Calculated properties

With ωB97M-V/C-PCM//B3LYP-D4, we obtain for the aqueous cleavage of the Si-Sn bond of Si(OH)3-SnH3 (a cluster model of SiGeSn) by HF2⁻ (3 further explicit waters, etchant at 1 mol/L, associative path) (remark: this method missed its lab check; in ωB97M-V/SMD it lies below a neighboring minimum, so is no barrier from that side) a G(TS2) − G(separated reactants) for the Si–Sn bond-breaking step at 25 °C of 18.9 kJ/mol. Calculations on the reaction of HF with Y(OH)F(H2O)–OY(OH)2(H2O) (model compound for Y2O3) that cleaves the Y–O linkage in aqueous solution (3 further explicit waters, etchant at 1 mol/L, a path on which the metal first binds the new group) with LC-ωPBE-D3(BJ)/SMD//B3LYP-D4 (remark: this method missed its lab check; in ωB97M-V/SMD it lies below a neighboring minimum, so is no barrier from that side; includes the metal's uptake of water; the metal may hold too few waters; forms with a further bridge, which can be much lower, were left out) yield a free energy of the second transition state (2 hydrogen transfers) with respect to the isolated reactants at 25 °C of -84.3 kJ/mol. With ωB97M-V/C-PCM//B3LYP-D4, we obtain for Si–O bond cleavage in the low-k organosilicate cluster model Si(OSiH3)2(CH3)–OSiH3 by HF with H3PO4 in aqueous solution (3 further explicit waters, etchant at 1 mol/L, its parts already together, associative path) (remark: this method missed its lab check; in ωB97M-V/SMD it lies below a neighboring minimum, so is no barrier from that side) a free energy of the second transition state (2 hydrogen transfers) with respect to the isolated reactants at 25 °C of 81.5 kJ/mol. With LC-ωPBE-D3(BJ)/SMD//B3LYP-D4, we obtain for the reaction of H3PO4 with VO(OH)2–OVO(OH)2 (model compound for V2O5) that cleaves the V–O linkage in aqueous solution (3 further explicit waters, etchant at 1 mol/L, a path on which the metal first binds the new group) (remark: this method missed its lab check; in ωB97M-V/SMD it lies below a neighboring minimum, so is no barrier from that side; includes the metal's uptake of water; the metal may hold too few waters; forms with a further bridge, which can be much lower, were left out) a Gibbs free energy change from the isolated reactants to the second transition state (hydrogen transfer) at 25 °C of 28.2 kJ/mol. Calculations on the reaction of HF with Ge(OH)3–OGeH3 (model compound for GeO2) that cleaves the Ge–O linkage in aqueous solution (3 further explicit waters, etchant at 1 mol/L, associative path) with ωB97M-V/SMD//B3LYP-D4 (remark: this method missed its lab check; in ωB97M-V/SMD it lies below a neighboring minimum, so is no barrier from that side) yield a Gibbs free energy change from the isolated reactants to the second transition state (hydrogen transfer) at 25 °C of 15.2 kJ/mol. With DLPNO-CCSD(T)/CBS//B3LYP-D4 plus ωB97M-V/SMD solvation, we obtain for Si–Si bond rupture on H₂O attack in aqueous medium (silicon represented by the cluster SiH2F–SiH3) (3 further explicit waters, in pure water, associative path) (remark: this method missed its lab check; the vibrations don't confirm a saddle) a Gibbs free energy ΔG at 25 °C of the second transition state, in which the Si–Si bond breaks, referenced to infinitely separated reactants of 107.2 kJ/mol. Calculations on Si nitride Si-N bond cleavage by HF2⁻ (Si(NH2)2F-NHSiH3 cluster, aqueous phase) (1 further explicit water, etchant at 1 mol/L, associative path) with PBE0-D3(BJ)/SMD//B3LYP-D4 (remark: this method missed its lab check; in ωB97M-V/SMD it lies below a neighboring minimum, so is no barrier from that side; with so few waters the separated reactants lie too high, so the etchant seems too reactive) yield a free energy of the second transition state (2 hydrogen transfers) with respect to the isolated reactants at 25 °C of 14.0 kJ/mol, a TS4 Gibbs energy ΔG referenced to the separate reactants at 25 °C (transfer of hydrogen) of 25.1 kJ/mol and a Gibbs free energy of TS6 (Si-N bond cleavage) relative to the separated reactants at 25 °C of 39.2 kJ/mol. With ωB97M-V/SMD//B3LYP-D4, we obtain for the aqueous cleavage of the Si-N bond of Si(NH2)2(OH)-NHSiH3 (a cluster model of silicon nitride) by water (helped by acetic acid) (3 further explicit waters, etchant at 1 mol/L, associative path) (remark: this method missed its lab check; in ωB97M-V/SMD it lies below a neighboring minimum, so is no barrier from that side) a Gibbs free energy change from the isolated reactants to the second transition state (hydrogen transfer) at 25 °C of 4.2 kJ/mol and a free energy of the fifth transition state (hydrogen transfer) with respect to the isolated reactants at 25 °C of -16.2 kJ/mol. With ωB97M-V/C-PCM//B3LYP-D4, we obtain for Si–Si bond scission in SiH2(OH)-Si(GeH3)3 (SiGe cluster model) by aqueous F⁻ (3 further explicit waters, etchant at 1 mol/L, associative path) (remark: this method missed its lab check; in ωB97M-V/SMD it lies below a neighboring minimum, so is no barrier from that side) a Gibbs free energy ΔG at 25 °C of the second transition state, in which the Si–Si bond breaks, referenced to infinitely separated reactants of 10.5 kJ/mol. Calculations on the aqueous-phase reaction of F⁻ with SiH(SiH3)(OH)-SiH3 (Si cluster model) that breaks the Si-Si bond (3 further explicit waters, etchant at 1 mol/L, associative path) with PBE0-D3(BJ)/SMD//B3LYP-D4 (remark: this method missed its lab check; no saddle was found, so a constrained structure stands in for it) yield a Gibbs free energy ΔG at 25 °C of the second transition state, in which the Si–Si bond breaks, referenced to infinitely separated reactants of 62.7 kJ/mol. With DLPNO-CCSD(T)/CBS//B3LYP-D4 plus ωB97M-V/SMD solvation, we obtain for the aqueous cleavage of the Ga-As bond of Ga(OH)2(H2O)-AsH2 (a cluster model of GaAs) by OH⁻ (no further explicit waters, etchant at 1 mol/L, hydrolysis) (remark: this method missed its lab check; in ωB97M-V/SMD it lies below a neighboring minimum, so is no barrier from that side; includes the metal's uptake of water; the metal may hold too few waters; with so few waters the separated reactants lie too high, so the etchant seems too reactive) a Gibbs free energy change from the isolated reactants to the second transition state (hydrogen transfer) at 25 °C of -18.5 kJ/mol. Calculations on Si-H bond cleavage in Si(OSiH3)3-H (cluster model of Si native oxide) by aqueous HF2⁻ (3 further explicit waters, etchant at 1 mol/L, associative path) with DLPNO-CCSD(T)/CBS//B3LYP-D4 plus ωB97M-V/SMD solvation (remark: this method missed its lab check; in ωB97M-V/SMD it lies below a neighboring minimum, so is no barrier from that side) yield a G(TS2) − G(separated reactants) for the Si–O bond-breaking step at 25 °C of 74.3 kJ/mol. With LC-ωPBE-D3(BJ)/SMD//B3LYP-D4, we obtain for the aqueous cleavage of the Si-O bond of Si(OSi(OH)3)2(OH)-OSi(OH)3 (a cluster model of SiO2) by HF (3 further explicit waters, etchant at 1 mol/L, associative path) (remark: this method missed its lab check; in ωB97M-V/SMD it lies below a neighboring minimum, so is no barrier from that side) a G_rel of transition state 2 (H transfer and Si–O bond rupture, 25 °C, zero at the isolated reactants) of 50.8 kJ/mol. Calculations on Ge–Si bond cleavage in GeH(SiH3)F-SiH3 (a cluster model of SiGe) by HF2⁻ in aqueous solution (3 further explicit waters, etchant at 1 mol/L, associative path) with PBE0-D3(BJ)/SMD//B3LYP-D4 (remark: this method missed its lab check; no saddle was found, so a constrained structure stands in for it) yield a G(TS2) − G(separated reactants) for the Ge–Si bond-breaking step at 25 °C of 150.8 kJ/mol. Calculations on the reaction of H3PO4 with Sc(OH)F(H2O)–OSc(OH)2(H2O) (model compound for Sc2O3) that cleaves the Sc–O linkage in aqueous solution (3 further explicit waters, etchant at 1 mol/L, a path on which the metal first binds the new group) with PBE0-D3(BJ)/SMD//B3LYP-D4 (remark: this method missed its lab check; in ωB97M-V/SMD it lies below a neighboring minimum, so is no barrier from that side; includes the metal's uptake of water; the metal may hold too few waters; forms with a further bridge, which can be much lower, were left out) yield a Gibbs free energy change from the isolated reactants to the second transition state (hydrogen transfer) at 25 °C of -102.6 kJ/mol and a Gibbs free energy of TS3 (Sc-O bond cleavage) relative to the separated reactants at 25 °C of -99.3 kJ/mol. With PBE0-D3(BJ)/SMD//B3LYP-D4, we obtain for the aqueous cleavage of the Si-O bond of Si-OH at a corner of the cage Si4O6, whose other corners bear H (a cluster model of SiO2) by HF with H3O⁺ (3 further explicit waters, etchant at 1 mol/L, its parts already together, associative path) (remark: this method missed its lab check; in ωB97M-V/SMD it lies below a neighboring minimum, so is no barrier from that side) a Gibbs free energy change from the isolated reactants to the second transition state (hydrogen transfer) at 25 °C of 36.6 kJ/mol.